Simulation summary

We ran r2SCAN+D3(BJ) on the (111) surface of Rb2ReCl6 (Fm-3m) (23.0 Å film) (remark: not the ground state; doubtful: it includes the strain energy of another functional's geometry) and found that its E_surf is 0.16 J/m^2. When Al6InSb7 (R3m) is calculated with DD-PBE0, the calculated largest gap near EF is 1.230 eV and the calculated gap between the highest occupied and lowest unoccupied levels is 1.230 eV. We ran DFT (PBEsol) on the (100) surface of NaAlSi (P4/nmm) (6.2 Å film) and found that its E_vac − EF is 3.86 eV. When Sc4ZrN4 (I4/m) is calculated with PET-MAD-S 1.6 (machine-learned potential), the volume is 12.9 A^3/atom. We ran PBEsol+SOC on a sheet of CoO2 (R-3m) (1 layer) and found that its magnetic moment is 0.33 Bohr magnetons per atom. We ran DFT (PBEsol) on neutral V_Ga in As5Ga2In5P2 (Imm2) (28-atom supercell) and found that its calculated gap between the highest occupied and lowest unoccupied levels is 0.000 eV. We ran HSE06 hybrid DFT on In2Ga2Al3N7 (Cm) and found that its calculated bandgap energy is 2.60 eV. When the (11-20) facet of CuInO3 (R3m) (thickness t = 8.5 Å) is calculated with HSE06 hybrid DFT (remark: doubtful: it includes the strain energy of another functional's geometry), the E_surf is 0.63 J/m^2.